First-principles data

r2SCAN with half a core hole predicts that an O atom (neighbours Ga at 1.84 Å (which has 4 O), Zn at 1.94 Å (4 O), In at 2.08 Å (5 O); 3.29 Å from the defect) at an O vacancy (charge 0; the missing O was bonded to 1 In, 1 Ga and 1 Zn; nearest metals Zn at 1.6 Å, Ga at 1.8 Å, In at 2.5 Å, Zn at 2.6 Å and In at 3.1 Å) in reduced-density amorphous InGaZnO4 (ρ = 5.24 g cm⁻³) (remark: such values missed their lab check; a learned potential made the glass) has a chemical shift of the O K absorption edge onset vs. the same atom with the defect absent of -0.39 eV and an O K-edge absorption centroid shift relative to the same atom without the defect of 0.18 eV.
scalar-relativistic PBE0 gives the O–Zn pair (neutral atoms, isolated) (head-on approach along the lowest potential curve found, at the stated c.m. energy) (remark: not checked against measurements) a distance of closest approach at 1000 eV of 0.3897 Å and a distance of closest approach at 3000 eV of 0.2463 Å.
harmonic transition-state theory on r2SCAN+rVV10//rev-vdW-DF2 gives CHCO(a) → CH(a) + CO(a) on the ruthenium (10-15) surface (remark: the same calculation in rev-vdW-DF2 missed its lab check on barriers) a log10(k_1/s⁻¹), forward step, T = 200 °C of 6.6, a log10(k_1/s⁻¹), forward step, T = 300 °C of 7.8, a log10(k_1/s⁻¹), forward step, T = 400 °C of 8.7 and a 300 °C reverse rate constant per site at unit coverages, log10(k/s⁻¹) of -0.3.
ωB97M-V/SMD//B3LYP-D4 gives the third saddle point along the reaction path for Si–O bond rupture by HF in water-solvated Si(OSiH3)F2-OSiH3 (cluster model for SiO2) (6 further explicit waters, etchant at 1 mol/L, associative path; at this point: H transfer) a Si–O(leaving group) Wiberg bond index of 0.48, an IAO partial charge of the central Si of 1.93 e and an IAO atomic charge on the departing O atom of -0.94 e.
r2SCAN predicts that an O atom (bonded to 4 In; 2.96 Å from the defect) at interstitial H (charge -1; as H on metal; nearest metals In at 2.1 Å, In at 2.2 Å, In at 2.2 Å, In at 2.9 Å and Zn at 2.9 Å) in amorphous In-Ga-Zn oxide (In:Ga:Zn = 5:1:6) (remark: such values missed their lab check; a learned potential made the glass; usually not the lowest form at this charge) has an electric quadrupole coupling constant C_Q of the O-17 nucleus of 3.88 MHz and a η_Q of 0.64.
RPBE gives Al self-diffusion along the Σ3 (111)[1-10] symmetric tilt grain boundary in fcc Al (remark: the same calculation in r2SCAN missed its lab check) an energy of formation of an Al vacancy of 0.59 eV and a SIA formation energy of Al of 2.63 eV.
harmonic transition-state theory on r2SCAN+rVV10//rev-vdW-DF2 gives the reaction CH3CHCHC* → CH2CHCHC* + H* on Si-terminated tetragonal WSi2(112) (remark: the same calculation in rev-vdW-DF2 missed its lab check on barriers) a log10(k_1/s⁻¹), forward step, T = 200 °C of 0.5, a log10(k_1/s⁻¹), forward step, T = 300 °C of 2.7 and a log10(k_1/s⁻¹), forward step, T = 400 °C of 4.2.
r2SCAN predicts that a Ga atom (bonded to 4 O; 3.57 Å from the defect) at an O vacancy holding one H (charge +1; as H on metal; the missing O was bonded to 1 In, 1 Ga and 2 Zn; nearest metals Ga at 1.9 Å, Zn at 2.0 Å, In at 2.5 Å, Zn at 2.6 Å and Zn at 3.3 Å) in amorphous 1:1:4 indium-gallium-zinc oxide (remark: not checked against measurements; a learned potential made the glass; without the cell's charged background, about 0.2 eV higher per unit of positive charge; with the core hole its sign may differ) has an initial-state contribution to the Ga 1s binding energy shift from the average over Ga atoms in the defect-free film of 0.55 eV and an initial-state ΔBE(Ga 1s) vs. the same atom without the defect of 0.07 eV.
ωB97M-V/C-PCM//B3LYP-D4 predicts that the aqueous cleavage of the Si-C bond of Si(OH)3-C(SiH3)3 (a cluster model of SiC or SiCO) by F⁻ (3 further explicit waters, etchant at 1 mol/L, associative path) (remark: this method missed its lab check; the change with temperature is unreliable) has a base-10 logarithm of the per-bond Eyring rate in s⁻¹ at 80 °C and an etchant concentration of 1 mol L⁻¹ of 1.5.
r2SCAN+rVV10 gives a freestanding (001)-oriented brookite (Pbca) TiO2 film 6 cation layers thick (indices for (a, b, c) = (9.2, 5.4, 5.1) Å, 1 NH3(ads) per 50 Å² on each side) (remark: not checked against measurements) a surface stress along the 5.44 Å cell edge (tensile positive) of 1.45 N/m, a surface stress τ transverse to the 5.44 Å unit-cell edge (τ > 0 tensile) of 0.45 N/m and a shear surface stress along the 5.44 Å cell edge (absolute value) of 0.90 N/m.
HSE06 ΔSCF on r2SCAN+rVV10 geometries gives an N atom (in a molecule with no bond to the surface; bonded to C and N; accepting an H bond from O) of intact adsorbed 1,2,4-triazole on amorphous SiO2 bearing 4.1 OH groups per square nanometer (adsorbate coverage of 0.69 per nm²) (remark: its lab check passed, but had no case like this; one small patch, and a learned potential made the glass; the surface is metastable, as it has a lower form) a N 1s core ionization energy (relative to the vacuum level of the surface with no adsorbate, calibrated using one experimental peak) of 406.04 eV.
transition-state theory on ωB97M-V//r2SCAN+rVV10 gives the reaction O-[C3H9Si]* + Ru(EtCp)2 → O-Ru(EtCp)* + [C3H9Si]EtCp (Ru(EtCp)2 = bis(ethylcyclopentadienyl)ruthenium) at a full inhibitor layer of (dimethylamino)trimethylsilane (bound by SiMe3(NMe2) + H* → SiC3H9* + C2H7N; 3.0 per nm²), less one molecule per cell, on m-ZrO2(-111) hydroxylated with 4.5 bridging OH nm⁻² (1.33 nm² surface unit cell, gas-phase pressure of 10 Pa) (remark: not checked against measurements; from a constrained structure, not a true saddle; with estimated vibrations) a log10(k/s⁻¹) from the adsorbed state at 250 °C of -43.8.
r2SCAN predicts that an In atom (neighbours O at 2.07, 2.12, 2.16, 2.27 and 2.30 Å; H at 2.06 Å; nearest metal Zn at 3.00 Å; 2.06 Å from the defect) at interstitial H (charge 0; as H on metal; nearest metals Zn at 1.7 Å, In at 2.1 Å, In at 2.5 Å, Zn at 2.9 Å and Zn at 3.0 Å) in amorphous In-Zn oxide (In:Zn = 1:2) (remark: a learned potential made the glass; the structure isn't a minimum in HSE06; this form is never the stable one in HSE06) has a s-projected atomic spin population (PAW sphere) of -0.005 electrons, an α minus β p-electron population in the atom's PAW sphere of -0.001 electrons and a d component of the site-projected spin magnetisation (PAW sphere) of 0.010 electrons.
harmonic transition-state theory on RPBE//rev-vdW-DF2 predicts that the reaction SiH2I2* → SiH2I* + I* on Si-terminated PtSi(011) (axes b < a < c) precovered with 6.3 Cl per nm² (1.58 nm² cell) (remark: the barrier may be too high, as the path starts above the reactants' lowest state; the layer rearranges into a higher form than its reference, and a lower one may exist) has a log10 of the reactive sticking coefficient at 300 °C, neglecting site blocking by the layer of -32.2.
rev-vdW-DF2 gives solid Cu(C7H10)(C5F7O2) (C7H10 has SMILES C=C(C)C#CCC, C5F7O2 has SMILES O=C(C(F)=C([O-])C(F)(F)F)C(F)(F)F) (molecular solid crystallizing in P21/c, primitive cell containing 4 formula units) a volumetric mass density of 1.808 g/cm3 and a lattice parameter (unique axis) of 20.325 Å.
HISS + transition-state theory with a kT/h prefactor gives a Si dangling bond (backed by two Si and one O) near the interface of HfO2/SiO2 on Si(001) (0.5 Å into the Si from interface 4, the lower (001) face of Si against SiO2, total charge 0, reaction: Si-H + HCl → Si-Cl + H2) (remark: one path at one site in one model; not checked against measurements) a log10 of the ZPE-corrected forward rate constant in s⁻¹ at 125 °C of -1.9, a log10 of the ZPE-corrected forward rate constant in s⁻¹ at 400 °C of 4.4, a log10 of the ZPE-corrected reverse rate constant in s⁻¹ at 125 °C of -5.7 and a log10 of the ZPE-corrected reverse rate constant in s⁻¹ at 400 °C of 2.1.
PBEsol on r2SCAN+rVV10 geometries predicts that a polar o-phase (Pca21) HfO2 (101) film with 8 layers of metal ions and vacuum on both sides (bulk P along [001], NH3 surface density of 1 per 36 Å² on each of the two faces) (remark: not checked against measurements) has a bulk energy of the parent phase with respect to monoclinic P21/c bulk of 60.0 meV per cation.
ωB97M-V//ωB97X-D3(BJ) gives the gas-phase reaction MoOCl4 + Si(OH)(CH3)(OSiH3)2 → MoO(OSi(CH3)(OSiH3)2)Cl3 + HCl (second reactant: a molecular model of a silanol beside a methyl; surface modeled: a low-k organosilicate) (remark: not checked against measurements; the new group bends back onto the metal, which a surface may not allow) a ΔH_rxn at 298 K of -48.4 kJ/mol, a ΔG of reaction at 100 °C and 1 bar of -24.5 kJ/mol, a ΔG of reaction at 200 °C and 1 bar of -18.4 kJ/mol, a ΔG of reaction at 300 °C and 1 bar of -12.4 kJ/mol and a ΔG of reaction at 400 °C and 1 bar of -6.5 kJ/mol.
HSE06 + Boltzmann transport with a constant mean free path gives La2Ni3 in Cmce, #64 (r2SCAN-optimized geometry with lattice parameters a < c < b) (remark: not checked against measurements) a three-axis-averaged transverse orbital Δρ/ρ(0) at Bℓ = 100 T nm (ℓ the mean free path) of 2.7 %, a three-axis-averaged transverse orbital Δρ/ρ(0) at Bℓ = 1000 T nm (ℓ the mean free path) of 70 %, a longitudinal Lorentz-force magnetoresistance Δρ/ρ_0 (three-axis mean, B × mean free path = 100 T nm) of 1.1 % and a longitudinal Lorentz-force magnetoresistance Δρ/ρ_0 (three-axis mean, B × mean free path = 1000 T nm) of 22 %.
RPBE//rev-vdW-DF2 gives the dissociation of adsorbed Al(CH3)2ClI into adsorbed Al(CH3)ClI and CH3 on the Al-terminated Al3Ta(110) surface (remark: the barrier may be too low, as DFT didn't follow the whole path) an E_a from the adsorbed reactant of 1.13 eV.
ωB97M-V//ωB97X-D3(BJ) gives gaseous YH (name: yttrium monohydride) a spin multiplicity of the lowest electronic state of 1.
RPBE on rescaled PBEsol geometries predicts that a freestanding [111]-oriented nanowire, 0.93 nm in diameter, of Pt in Fm-3m, #225 (31 atoms/cell, 300 K, I ∥ wire axis) (remark: not checked against measurements; very sensitive to the Fermi level) has a ballistic conductance of 9.00 G₀, a Sharvin conductance per unit cross section G_Sh/A of 0.979 ×10¹⁵ S/m², a ballistic G/A as a fraction of the bulk value of 0.492 and a σ/σ_bulk in the constant relaxation time approximation with τ = τ_bulk of 0.176.
r2SCAN+rVV10 predicts that V-doped polar orthorhombic (Pca2_1) Hf0.5Zr0.5O2 with V on 12.5% of the cation sites and compensating vacancies on 3.12% of the cation sites (0 GPa, Zr14Hf13V4O64 quasirandom supercell, single configuration, single domain, 1-axis on the long axis, 3-axis on the polarization vector as defined from cubic fluorite) (remark: not checked against measurements) has a piezoelectric modulus e33 of -2.65 C m⁻², a piezoelectric modulus e31 of -6.14 C m⁻², a piezoelectric modulus e32 of -3.29 C m⁻², a piezoelectric modulus e15 of -0.78 C m⁻² and a piezoelectric modulus e24 of 0.40 C m⁻².
HSE06 on r2SCAN+rVV10 geometries predicts that vacancy-compensated Mg-doped Pca2₁ ZrO2, Mg on 3.12% of cation sites and vacancies on 1.56% of O sites ((001) film, +1% biaxial strain, Zr31MgO63 SQS cell, homogeneous polarization switching with polar and spacer layers interchanged) (remark: not checked against measurements; probably an upper bound) has a ferroelectric switching energy barrier of 33.8 meV per formula unit.
PBEsol ΔSCF on r2SCAN+rVV10 geometries predicts that a Si atom (in ClH2Si; bonded to 2 H and Cl, and to N of the surface) of the adsorbed product of the step N-H* + SiH2Cl2 → N-SiH2Cl* + HCl on (0001) surface of β-Si3N4 with NH2 and NH coverages of 6.0 and 6.0 nm⁻² (adsorbate coverage of 0.67 per nm²) (remark: not checked against measurements; the product may have lower forms) has a Si 2p3/2 BE shift relative to gas-phase SiH2Cl2 (Si bonded to 2 H and 2 Cl) of -2.96 eV.
transition-state theory on CCSD(T)//PBE0-D3(BJ) predicts that the gas-phase reaction PH2(NHMe) → PH + MeNH2 (remark: not checked against measurements; the products need a change of spin) has a log10 of the HPL rate constant k∞ in s⁻¹ at 200 °C of -12.6, a log10 of the HPL rate constant k∞ in s⁻¹ at 300 °C of -8.0 and a log10 of the HPL rate constant k∞ in s⁻¹ at 400 °C of -4.9.
r2SCAN gives a Zn atom (bonded to 3 O and 1 H; to 3 O without the defect; 1.69 Å from the defect) at an O vacancy holding one H (charge +1; as H on metal; the missing O was bonded to 1 In, 1 Ga and 1 Zn; nearest metals Zn at 1.7 Å, Ga at 2.0 Å, In at 2.6 Å, Ga at 3.1 Å and Ga at 3.2 Å) in amorphous 1:3:2 indium-gallium-zinc oxide (remark: not checked against measurements; a learned potential made the glass; without the cell's charged background, about 0.2 eV higher per unit of positive charge; with the core hole its sign may differ) an initial-state contribution to the Zn 1s binding energy shift from the average over Zn atoms in the defect-free film of 1.12 eV and an initial-state ΔBE(Zn 1s) vs. the same atom without the defect of 0.47 eV.
LDA predicts that polar orthorhombic (Pca21) ZrO2 with Y on 6.25% of the cation sites and compensating vacancies on 1.56% of the O sites ((111) film at -1% biaxial strain, one quasi-random Zr30Y2O63 cell, single domain, axis 1 the long one and 3 along the polarization as counted from fluorite) (remark: not checked against measurements) has an elastic modulus C44 of 81 GPa, an elastic modulus C55 of 84 GPa and an elastic modulus C66 of 119 GPa.
optB88-vdW//r2SCAN+rVV10 gives isopropoxodimethylaluminium adsorbed on a full inhibitor layer of butanethiol (bound by BuSH → C4H9* + S* + ½ H2; 2.7 per nm²), less one molecule per cell, on W(110) (clean surface) (1.48 nm² surface unit cell) (remark: not checked against measurements) a molecular adsorption energy (negative if bound) of -2.15 eV.
PBEsol predicts that AlN (wurtzite, P6_3mc) ((0001)-oriented film at -2% epitaxial strain, biaxial, uniform switching through the hexagonal layered (h-BN-type) phase) (remark: not checked against measurements) has a ferroelectric switching energy barrier of 567.5 meV per formula unit.
r2SCAN+rVV10 predicts that one Zn atom on defect-free freestanding single-layer 1T-ZrS2 (where the atom settles on the sheet) (remark: this method missed its lab check) has an absolute out-of-plane displacement from the sheet mid-plane of 2.21 Å.
rev-vdW-DF2 predicts that the band of the O-H stretch of hydrogen-bonded OH bonded to two Al (2 modes per cell) at the reacting site before the step O-H* + MoOCl4 → O-MoOCl3* + HCl on surface-hydroxylated α-Al2O3(0001) with bridge-bonded OH at an areal density of 15.3 nm⁻² (1.4 nm² supercell) (remark: not checked against measurements) has an integrated IR absorption intensity per cell, polarised along the surface normal of 0.4 km/mol.